1. Ca-Mn-Al compound CaMn2Al10 (Cmcm, #63): r2SCAN compression modulus 82 GPa
2. NaBaSbS3 (P21/c, #14): r²SCAN+rVV10 zz component of the Na electric-field-gradient tensor in its principal axis system -1.09 ×10²¹ V/m², sodium electric field gradient (EFG) asymmetry parameter 0.58, Na quadrupolar coupling constant CQ (absolute value) 2.73 MHz, highest Na NQR frequency 1.44 MHz, zz component of the Ba electric-field-gradient tensor in its principal axis system -2.14 ×10²¹ V/m², barium electric field gradient (EFG) asymmetry parameter 0.07
3. BiMgO2F (P4mm): r2SCAN G 36.1 GPa, tensile modulus 91.3 GPa, Poisson ratio 0.27, crystallographic density Dx 6.64 g cm⁻³, bulk modulus B 49.2 GPa, universal anisotropic index 3.1
4. V-Rh-Pt compound V5Rh4Pt (P4/mmm, #123): r2SCAN total magnetic moment per atom 0.00 μB per atom
5. strontium thorium telluride Sr3ThTe7 (Imm2, #44): r²SCAN+rVV10 Te–Te nearest-neighbor distance 2.74 Å, nearest-neighbour bond length d(Th–Te) 3.13 Å, nearest-neighbour bond length d(Sr–Te) 3.31 Å
6. FeCoNiZn (F-43m): r2SCAN ε1 at 633 nm 0.16, dielectric loss factor ε″ at 633 nm wavelength 21
7. titanium carbide Ti2C (Pbcn, #60): r2SCAN computed energy gap 0.00 eV
8. ullmannite-type IrSbSe: r2SCAN G 90.2 GPa, tensile modulus 223 GPa, Poisson ratio 0.24, crystallographic density Dx 10.8 g cm⁻³, bulk modulus B 142 GPa, universal anisotropic index 0.16 [measured: density = 11.04 g/cm³ (pyrite type, 298 K, ordered, X-ray density)]
9. Zr2AlC MAX phase: r2SCAN Al quadrupolar coupling constant CQ (absolute value) 19.1 MHz, highest Al NQR frequency 5.73 MHz, zz component of the C electric-field-gradient tensor in its principal axis system 0.26 ×10²¹ V/m², carbon electric field gradient (EFG) asymmetry parameter 0.00
10. lithium terbium zirconium sulfide Li3Tb3ZrS8 (R-3m, #166): r2SCAN ΔE(VB1–VB2) 0.05 eV
11. Y-Mg-Al compound YMg16Al12 (R3m, #160): r2SCAN maximum ρλ over the transport axes 24.6 ×10⁻¹⁶ Ω m²
12. C2H20CuLi2N6O22P6 (P-1): r²SCAN+rVV10 electron DOS mass mde 13 mₑ, effective density of states in the conduction band at 300 K 1.2e+21 cm⁻³, gap to the next-higher conduction band in the same spin channel 3.09 eV, opposite-spin CB edge relative to the overall CB minimum 3.09 eV, valence band DOS mass 14 mₑ, valence band effective density of states Nv at 300 K 1.3e+21 cm⁻³
13. P2-NaCoO2: r²SCAN+U average QTAIM charge of Na 0.86 e, average QTAIM charge of Co 1.47 e, average QTAIM charge of O -1.17 e
14. cesium silver plutonium bromide Cs3Ag2PuBr9 (P-3m1, #164): r²SCAN+U maximum ρλ over the transport axes 189 ×10⁻¹⁶ Ω m², spin polarization P of the electric current 97 %
15. Sr4Au7Sn9 (P-4m2): r2SCAN PDOS(EF) of strontium 4d orbitals per eV per atom of Sr 0.29, PDOS(EF) of gold 5d orbitals per eV per atom of Au 0.094, PDOS(EF) of tin 5s orbitals per eV per atom of Sn 0.067, PDOS(EF) of tin 5p orbitals per eV per atom of Sn 0.39
16. KMn(SO4)2 (C2/m): r²SCAN+U E_hull 0.0 meV per atom, crystallographic density Dx 2.83 g cm⁻³